Simulation summary

crystal, case, theory, remark, "formation energy relative to the unstrained crystal at +2% biaxial strain in the (001) plane, most stable orientation, defect charge 0 [meV]", "change in defect formation energy at -1% strain under uniaxial stress along [110] for charge state 0, most favorable orientation [meV]"
α-Ge, "Cd_Ge, ground-state structure at each charge state q", HSE06 hybrid DFT, a charge isn't stable at this strain, -209, 2